At the DFT (PBE) level, MgZnSe2 (space group R-3m) (at p = 1.5 GPa) (remark: without LO-TO splitting) shows a highest optical phonon frequency at Γ of 267 cm^-1. According to EAM (force field), CoAl7 (space group Cmmm) (remark: without LO-TO splitting) has a highest optical phonon frequency at Γ of 303 cm^-1. According to PET-OMat-S (machine-learned potential), InAl2NSb2 (space group I-4m2) (remark: without LO-TO splitting) has a highest optical phonon frequency at Γ of 368 cm^-1. According to SevenNet-0 (machine-learned potential), In2GaSb3 (space group Cc) (remark: without LO-TO splitting) has a highest optical phonon frequency at Γ of 171 cm^-1.